| Formula | Space group | Functional | Crystallographic density Dx [g/cm³] | Average nearest-neighbor distance ⟨dNN⟩ [Å] | Lattice parameter along the a axis [Å] | Length of lattice vector c [Å] | Average distance from Al to its 6 nearest neighbors [Å] | Average distance from Sc to its 6 nearest neighbors [Å] |
|---|---|---|---|---|---|---|---|---|
| InGaScAlO6 | R3 | PBEsol | 5.520 | 1.965 | 5.169 | 13.75 | 1.943 | 2.109 |